ordered Ta2.5Nb0.5S2 [#65] | rVV10 | G_Hill 51.82 GPa | Young's modulus E in the Hill approximation 127.8 GPa | maximum zone-centre vibrational frequency of the computational cell 309.5 1/cm | excess enthalpy over a mechanical mixture of I4/mmm Nb3S2 and I4/mmm Ta3S2 5.812 meV atom⁻¹ | Poisson's ratio from the Hill-averaged bulk and shear moduli 0.233
AuCoS2 [#166] | PBEsol+U | G_Hill 46.74 GPa | Young's modulus E in the Hill approximation 123.9 GPa | maximum zone-centre vibrational frequency of the computational cell 445.0 1/cm | Poisson's ratio from the Hill-averaged bulk and shear moduli 0.325 | polycrystalline longitudinal sound velocity 4.699 km s⁻¹ | transverse acoustic velocity v_T in polycrystalline form 2.391 km s⁻¹
KLiHgF6 [#149] | PET-MAD-S 1.6 (machine-learned potential) | G_Hill 11.31 GPa | Young's modulus E in the Hill approximation 30.10 GPa | elastic stiffness constant C11 48.93 GPa | elastic stiffness constant C12 27.11 GPa | elastic stiffness constant C13 19.20 GPa | elastic stiffness constant C33 40.93 GPa
Ba2AuO2Br [#166] | PET-OMAD-S (machine-learned potential) | G_Hill 12.86 GPa | Young's modulus E in the Hill approximation 35.13 GPa | elastic stiffness constant C11 69.95 GPa | elastic stiffness constant C12 42.02 GPa | elastic stiffness constant C13 27.22 GPa | elastic stiffness constant C33 63.47 GPa
MoPtZn [P4mm] | PET-OMAD-S (machine-learned potential) | G_Hill 86.69 GPa | Young's modulus E in the Hill approximation 225.4 GPa | elastic stiffness constant C11 381.1 GPa | elastic stiffness constant C12 100.6 GPa | elastic stiffness constant C13 140.3 GPa | elastic stiffness constant C33 214.7 GPa
HfTa5Sn2 [#115] | PET-OMat-S (machine-learned potential) | G_Hill 38.77 GPa | Young's modulus E in the Hill approximation 107.5 GPa | maximum zone-centre vibrational frequency of the computational cell 208.4 1/cm | excess enthalpy over a mechanical mixture of Pm-3n Hf3Sn and Pm-3n Ta3Sn 25.02 meV atom⁻¹ | Poisson's ratio from the Hill-averaged bulk and shear moduli 0.387 | polycrystalline longitudinal sound velocity 3.844 km s⁻¹
ordered SnS0.25Se0.5Te0.25 [#65] | r2SCAN | G_Hill 30.55 GPa | Young's modulus E in the Hill approximation 76.52 GPa | Poisson's ratio from the Hill-averaged bulk and shear moduli 0.253 | polycrystalline longitudinal sound velocity 3.943 km s⁻¹ | transverse acoustic velocity v_T in polycrystalline form 2.269 km s⁻¹ | elastic-constant Debye temperature T_D 247.9 K
TaPdCu [P-6m2] | MACE-MPA-0 (machine-learned potential) | G_Hill 63.04 GPa | Young's modulus E in the Hill approximation 170.4 GPa | elastic stiffness constant C11 316.0 GPa | elastic stiffness constant C12 166.2 GPa | elastic stiffness constant C13 97.97 GPa | elastic stiffness constant C33 364.8 GPa